MACE-MPA-0 (machine-learned potential) gives the tetragonal WPtNi(100) surface (I4mm) (4.1 Å thick film) a surface energy per unit area of 2.37 J/m^2.
HSEsol gives the (11-20) surface of PtPd3 (P-6m2) (6.8 Å film) (remark: doubtful: it includes the strain energy of another functional's geometry) a surface energy per unit area of 1.85 J/m^2.
r²SCAN predicts that the monoclinic KAgInCl6(100) surface (C2) (13.8 Å thick film) has a surface energy per unit area of 0.15 J/m^2.
HSE06 predicts that the (110) surface of Pd2AgGa (P4/mmm) (6.2 Å film) (remark: doubtful: it includes the strain energy of another functional's geometry) has a surface energy per unit area of 1.04 J/m^2.
LDA predicts that the monoclinic CoCu3Sn6(001) surface (P21/c) (18.2 Å thick film) (remark: doubtful: it includes the strain energy of another functional's geometry) has a surface energy per unit area of 0.98 J/m^2.
r²SCAN predicts that the orthorhombic TaVSi(001) surface (Pnma) (15.7 Å thick film) has a surface energy per unit area of 3.02 J/m^2.
MACE-MPA-0 (machine-learned potential) gives the tetragonal TaPt2(110) surface (I4/mmm) (4.8 Å thick film) a surface energy per unit area of 1.59 J/m^2.
r2SCAN+D3(BJ)-ATM predicts that the monoclinic Y2SnTe4(001) surface (C2/m) (6.8 Å thick film) (remark: doubtful: it includes the strain energy of another functional's geometry) has a surface energy per unit area of 1.05 J/m^2.
HSE06 predicts that the monoclinic RuRh2Pt6(100) surface (C2/m) (8.2 Å thick film) (remark: doubtful: it includes the strain energy of another functional's geometry) has a surface energy per unit area of 2.26 J/m^2.
HSE12 predicts that the tetragonal Hf2ZrNi(110) surface (P4/mmm) (11.2 Å thick film) (remark: doubtful: it includes the strain energy of another functional's geometry) has a surface energy per unit area of 1.66 J/m^2.
LDA gives the hexagonal Co3Ni(0001) surface (P63/mmc) (7.9 Å thick film) (remark: doubtful: it includes the strain energy of another functional's geometry) a surface energy per unit area of 3.03 J/m^2.
LDA predicts that the hexagonal Hf3RhCo2Al3(10-10) surface (P-62m) (11.9 Å thick film) (remark: doubtful: it includes the strain energy of another functional's geometry) has a surface energy per unit area of 2.40 J/m^2.
r²SCAN predicts that the trigonal Pd2Cu7(10-10) surface (P-31m) (7.8 Å thick film) has a surface energy per unit area of 1.75 J/m^2.
r²SCAN gives the tetragonal Sc4Pd5Ag(110) surface (P4/mmm) (7.0 Å thick film) a surface energy per unit area of 1.27 J/m^2.
BEEF-vdW predicts that the (110) surface of MgHf3N (Cmcm) (9.4 Å film) (remark: doubtful: it includes the strain energy of another functional's geometry) has a surface energy per unit area of 2.14 J/m^2.
PET-OMat-S (machine-learned potential) gives the orthorhombic CoNiB(010) surface (Fdd2) (9.2 Å thick film) a surface energy per unit area of 2.30 J/m^2.
HSEsol gives the trigonal MgSc2SnO6(10-10) surface (P-3m1) (5.8 Å thick film) (remark: doubtful: it includes the strain energy of another functional's geometry) a surface energy per unit area of 0.95 J/m^2.
SevenNet-l3i5 (machine-learned potential) gives the tetragonal Ta8Ni(100) surface (I4/mmm) (9.5 Å thick film) a surface energy per unit area of 2.29 J/m^2.
GGA-PBEsol gives the tetragonal Ag2InGaTe4(100) surface (I-42m) (9.4 Å thick film) a surface energy per unit area of 0.49 J/m^2.
HSE06 gives the (100) surface of Ta2AuAl (I4/mmm) (9.7 Å film) (remark: doubtful: it includes the strain energy of another functional's geometry) a surface energy per unit area of 2.42 J/m^2.
HISS+SOC predicts that the (110) surface of Ti3Zn2Ga (P4/mmm) (4.0 Å film) (remark: doubtful: it includes the strain energy of another functional's geometry) has a surface energy per unit area of 1.81 J/m^2.
r2SCAN+rVV10 gives the (001) surface of FeCo4Ni4 (I4/mmm) (6.9 Å film) (remark: doubtful: it includes the strain energy of another functional's geometry) a surface energy per unit area of 2.87 J/m^2.
r2SCAN+rVV10 gives the monoclinic NiSn6Bi(110) surface (C2/m) (3.4 Å thick film) a surface energy per unit area of 0.74 J/m^2.
r²SCAN gives the orthorhombic Y2GeAs(001) surface (Cmcm) (4.0 Å thick film) a surface energy per unit area of 1.14 J/m^2.
GGA-PBEsol gives the orthorhombic MnCr2WO8(010) surface (Cmmm) (9.6 Å thick film) (remark: not the ground state) a surface energy per unit area of 0.59 J/m^2.
SevenNet-l3i5 (machine-learned potential) gives the rhombohedral Ga4AlAs4Sb(11-20) surface (R3m) (6.1 Å thick film) a surface energy per unit area of 0.55 J/m^2.
mBEEF predicts that the orthorhombic Hf6In5Sb(010) surface (Cmmm) (6.6 Å thick film) (remark: doubtful: it includes the strain energy of another functional's geometry) has a surface energy per unit area of 1.34 J/m^2.
r²SCAN gives the (110) surface of Ca2AuGa (Fm-3m) (10.2 Å film) a surface energy per unit area of 0.72 J/m^2.
r2SCAN+D3(BJ) gives the delafossite CuAlO2(11-20) surface (R-3m) (10.0 Å thick film) a surface energy per unit area of 1.83 J/m^2.
PET-OMat-S (machine-learned potential) predicts that the orthorhombic W3Mo2Ni(010) surface (Amm2) (8.1 Å thick film) has a surface energy per unit area of 3.09 J/m^2.
GGA-PBEsol predicts that the double perovskite MgLa2PtO6(010) surface (8.5 Å thick film) has a surface energy per unit area of 1.54 J/m^2.
HSE06 gives the cubic HfIrCoIn(110) surface (F-43m) (6.7 Å thick film) (remark: doubtful: it includes the strain energy of another functional's geometry) a surface energy per unit area of 1.96 J/m^2.